Crystal; Symmetry; System; Theory; Result
ordered Hf0.5Zr0.5O2; Pc; platinum incorporated on the hafnium sublattice, polar orthorhombic, layer-by-layer Hf/Zr ordering on (001), defect charge -1, total spin 1/2, defect point group ≈ C1; DD-PBE0 on HSE06 geometries; "N↑ − N↓ summed over all Hf atoms 0.00 electrons; N↑ − N↓ summed over all O atoms 0.34 electrons; N↑ − N↓ summed over all Pt atoms 0.66 electrons; N↑ − N↓ summed over all Zr atoms 0.01 electrons"
monoclinic HfO2; P2_1/c; defect pair of lanthanum incorporated on the hafnium sublattice and niobium incorporated on the hafnium sublattice, +2 charge state, S = 1, near-C1 symmetry; r2SCAN on HSE06 geometries; "N↑ − N↓ summed over all Hf atoms -0.07 electrons; N↑ − N↓ summed over all La atoms 0.03 electrons; N↑ − N↓ summed over all Nb atoms 0.00 electrons; N↑ − N↓ summed over all O atoms 2.04 electrons"
α-quartz SiO2; P3_221; defect pair of hafnium incorporated on the silicon sublattice and hafnium incorporated on the silicon sublattice, spin-1/2 center with charge -1 and roughly C1 symmetry; DD-PBE0 on HSE06 geometries; "N↑ − N↓ summed over all Hf atoms 0.65 electrons; N↑ − N↓ summed over all O atoms 0.34 electrons; N↑ − N↓ summed over all Si atoms 0.01 electrons"
HfSiO4; I4_1/amd; defect pair of lanthanum incorporated on the hafnium sublattice and titanium incorporated on the hafnium sublattice, +1 charge state, S = 1, near-C1 symmetry; DD-PBE0 on HSE06 geometries; "N↑ − N↓ summed over all Hf atoms -0.04 electrons; N↑ − N↓ summed over all La atoms 0.01 electrons; N↑ − N↓ summed over all O atoms 2.06 electrons; N↑ − N↓ summed over all Si atoms -0.02 electrons; N↑ − N↓ summed over all Ti atoms -0.01 electrons"